{"formula": "Al1 Ir2 Zn1(110)", "sg": "#225", "case": "6.3 Å thin film", "xc": "r2SCAN+SOC", "computed band gap [eV]": 0.00}
{"formula": "cotunnite lead dichloride", "sg": "#62", "xc": "HSE06 hybrid DFT", "computed band gap [eV]": 4.14, "measured": "band gap 4.86 eV (orthorhombic, 5 K, from n=1 and n=2 excitons, assumed hydrogenic, exciton series)"}
{"formula": "Bi2 Ca1 Li2 Na2(11-20)", "sg": "#166", "case": "9.9 Å thin film", "xc": "HSE06 hybrid DFT", "computed band gap [eV]": 1.00}
{"formula": "Ni2AuSn2Sb2", "sg": "R-3m", "case": "(10-11) surface, 3.7 Å film", "xc": "r2SCAN meta-GGA", "computed band gap [eV]": 0.00}
{"formula": "Br1 O2 U1", "sg": "#63", "xc": "HSE06+D3(BJ)", "computed band gap [eV]": 2.37}
{"formula": "In1 Ru4 Sc5(101)", "sg": "#123", "case": "6.3 Å thin film", "xc": "vdW-DF2", "computed band gap [eV]": 0.00}
{"formula": "TiNbVIr", "case": "(110) film, about 13 Å thick, with Pt for the outermost Ir", "xc": "DFT (PBEsol)", "computed band gap [eV]": 0.00}
{"formula": "Hg1 S1 Te1 Zn1", "sg": "#8", "xc": "N12", "remark": "doubtful: the gap is so narrow that the bands may be crossed or inverted", "computed band gap [eV]": 0.11}
{"formula": "Cs2PtF6 (caesium hexafluoroplatinate(IV))", "sg": "#164", "xc": "DFT (PBEsol)", "computed band gap [eV]": 2.66}
{"formula": "Al2 In1 Ni3(110)", "sg": "#123", "case": "6.2 Å thin film", "xc": "HSE06 hybrid DFT", "computed band gap [eV]": 0.00}
{"formula": "CuSiAsS", "sg": "R3m", "case": "(11-20) surface, 9.4 Å film", "xc": "DFT (PBEsol)", "computed band gap [eV]": 0.21}
{"formula": "rhombohedral barium bismuth oxide(11-20)", "sg": "#148", "case": "12.4 Å thin film", "xc": "DFT (PBEsol)", "computed band gap [eV]": 0.51}